DFT results

Ga₆Al₂AsSb₇ (P3m1, trigonal), V(Ga)⁰ (site 2 of 6), 48-atom supercell, elemental reference states
functional: MACE-MPA-0+D3(BJ) (machine-learned potential)
defect formation enthalpy ΔHf: 1.7 eV

MgZn₅Se₄Te₂ (P31m, trigonal), (101̄0) face, slab thickness = 12.4 Å
functional: HSE06 hybrid DFT
calculated energy gap: 2.8 eV

GdCuO₂ (R3̄m, rhombohedral), (112̄0) face, slab thickness = 3.6 Å
functional: DFT (PBEsol)
net magnetic moment μ: 1.8 Bohr magnetons per atom

Ir7Rh (Fm-3m), Pt substituting for Ir (next to 10 Ir and 2 Rh), 1 in 28
functional: r2SCAN meta-GGA
energy of substitution: 0.1 eV

CaMnCl₆, nanosheet
functional: WC
electron affinity (EA): 5.8 eV

La₃Ag₂Al₄ (C2/m, monoclinic)
functional: DFT (PBEsol)
calculated energy gap: 0.0 eV

Zr₆S₃Se₈Cl, nanosheet, two solute atoms near each other
functional: r2SCAN meta-GGA
calculated maximum gap around the Fermi energy: 1.139 eV
calculated HOMO-LUMO energy gap ΔEHL: 0.000 eV

Ru₄FeIr₄ (I4/mmm, tetragonal)
functional: PET-OMat-S (machine-learned potential)
softest optical mode frequency at q = 0 (negative if unstable): 111.2 cm-1

Mg₂CdHgTe₄ (Amm2, orthorhombic), Bi(Te) (next to 1 Cd, 1 Hg and 2 Mg), site fraction 1/16
functional: r2SCAN meta-GGA
energy of substitution: 2.3 eV

Ag₂GeTe₃ (Cmc2₁, orthorhombic), (010) face, slab thickness = 3.8 Å
functional: r2SCAN meta-GGA
electron affinity (EA): 3.9 eV

Li₂CdLa₃Pd₃ (Amm2, orthorhombic)
functional: PET-OMAD-S (machine-learned potential)
transverse sound velocity vt of the polycrystalline aggregate: 1.646 km/s
θD^el: 196.2 K

InGaBP3 (Cm), neutral H interstitial, 36-atom cell, from the pure elements
functional: r2SCAN meta-GGA
defect formation enthalpy ΔHf: 0.6 eV

ScIn₂N₃ (Immm, orthorhombic), (010) face, slab thickness = 9.3 Å
functional: HSE06 hybrid DFT
calculated energy gap: 1.6 eV

chalcopyrite zinc silicon diarsenide (I4̄2d, tetragonal), Nb(Zn), doped with 10% niobium
functional: N12
net magnetic moment of the simulation cell (spin only): 1 μ_B
max. atomic spin moment ms: 0.549 μ_B

ZnSnPSb (I212121), Pb substituting for Sn, 1 in 8
functional: PET-OMAD-S (machine-learned potential)
energy of substitution: 0.7 eV

Y₃Pd₂Al (P4/mmm, tetragonal), (110) face, slab thickness = 4.9 Å
functional: SevenNet-l3i5 (machine-learned potential)
surface energy σ: 0.6 J/m^2

Cd₄ZnSeTe₄ (R3m, rhombohedral), (112̄0) face, slab thickness = 6.7 Å
functional: r2SCAN meta-GGA
electron affinity (EA): 3.7 eV

MgCdZn₂Se₄ (Pmm2, orthorhombic), Be(Mg), site fraction 1/4
functional: r2SCAN meta-GGA
energy of substitution: 1.3 eV

FrSnBr3 (Pm-3m), Al substituting for Sn, 25% Al
functional: HSE06 hybrid DFT
calculated HOMO-LUMO energy gap ΔEHL: 0.000 eV

CdZnSSe (Pm, monoclinic), Bi(S) (site 1 of 4), doped with 12.5% bismuth
functional: r²SCAN+D4
remark: doubtful: the moment doesn't fit the electron count, so bands are partly filled on this k-mesh
net magnetic moment of the simulation cell (spin only): 0.778 μ_B
max. atomic spin moment ms: 0.194 μ_B

AcScTeO₆ (P312, trigonal), (112̄0) face, slab thickness = 5.4 Å
functional: EV93
ionisation energy: 6.1 eV

Sc3Pd2 (P4/mbm), (100) surface, 7.3 Å film
functional: PBEsol+DMFT
calculated energy gap: 0.0 eV

BaLaO (P4/nmm, tetragonal), Se(O), site fraction 1/8
functional: DFT (PBEsol)
remark: doubtful: a reported test of magnetic order or of stability may not show what is said of it
energy of substitution: 2.1 eV

Zr2TiN2 (C2/m)
functional: DFT (PBEsol)
V/N: 13 Å³/atom